Calculated properties

uncovered (-111) face of HfO2 in the monoclinic phase, one impact of a neutral 25 eV Cl atom, incident along the normal, on a line that passes 0.80 Å from O 1.2 Å below the top and 1.59 Å from Hf 1.2 Å below the top, slab at 0 K
functional: PBEsol on r2SCAN geometries
remark: not checked against measurements; one trajectory, not a mean
lasting energy change (of the relaxed slab holding the Cl and whatever left it, at rest, over the untouched slab and the free projectile): -0.23 eV

initially adsorbate-free p(2×2) asymmetric-dimer Si(100) slab with F added at an areal density of 13.5 nm⁻², one impact of a neutral 25 eV Ar atom, incident along the normal, on a line that passes 1.99 Å from F 0.9 Å above the top and 1.23 Å from F 0.2 Å below the top, slab at 0 K
functional: PBEsol on r2SCAN geometries
remark: not checked against measurements; one trajectory, not a mean
permanent energy change of the relaxed substrate and any sputtered or scattered species at rest, referenced to the unbombarded substrate and free projectile: 3.67 eV

bare W(100), one impact of a neutral 25 eV He atom, incident along the normal, on a line that passes 1.46 Å from W at the top and 1.59 Å from W at the top, slab at 0 K
functional: RPBE on r2SCAN geometries
remark: not checked against measurements; one trajectory, not a mean; too near zero to tell its sign
permanent energy change of the relaxed substrate and any sputtered or scattered species at rest, referenced to the unbombarded substrate and free projectile: 0.01 eV

bare Si0.5Ge0.5(100), with buckled dimers (p(2×2)), one impact of a neutral 25 eV Ar atom, incident along the normal, on a line that passes 0.80 Å from Ge at the top and 1.81 Å from Ge 1.5 Å below the top, slab at 0 K
functional: r2SCAN+rVV10 on r2SCAN geometries
remark: not checked against measurements; a longer run might end differently; one trajectory, not a mean
permanent energy change of the relaxed substrate and any sputtered or scattered species at rest, referenced to the unbombarded substrate and free projectile: 1.35 eV

rearranged form of amorphous SiO2 with F, one impact of a neutral 25 eV Ar atom, incident along the normal, aimed at a point 0.1 Å from the middle of the widest gap between the top atoms, on a line that passes 1.84 Å from F 0.5 Å below the top and 1.56 Å from O 1.2 Å below the top, slab at 0 K
functional: PBEsol on r2SCAN geometries
remark: not checked against measurements; one trajectory, not a mean; a learned potential made the glass
permanent energy change of the relaxed substrate and any sputtered or scattered species at rest, referenced to the unbombarded substrate and free projectile: 4.55 eV